Simulation summary

The reaction O(surface) + Br2(g) → 2 Br(surface) + 1/2 O2(g) on initially bare rutile TiO2(110), after replacing 5.2 O per nm² by 2 Br each (1.15 nm² cell) was studied in rev-vdW-DF2//r2SCAN+rVV10 (remark: not checked against measurements; a rebuilt layer, which a real surface needn't reach; sensitive to the slab's thickness), where its average ΔE of reaction over the coverage range from zero to the present coverage equals 1.12 eV.